Computed values

With DFT-LDA, we obtain for A15 Mo3Os (space group Pm-3n) a D(E) averaged from about 0.2 eV below to about 0.2 eV above E$_F$ of 1.058 states/eV per atom. Calculations on Fe5Co3 (space group Im-3m) (+0.8% biaxial strain in the (001) plane) with GGA-PBEsol yield a magnetization M of 2.28 Bohr magnetons per atom. Calculations on NaLi$_3$H$_8$N$_4$ (space group C2) (at 3 GPa) with r²SCAN yield a CBM effective mass of 0.53 mₑ. Calculations on Eu2InSi2 (space group P4/mbm) with PBE+U yield a magnetization M of 0.00 Bohr magnetons per atom.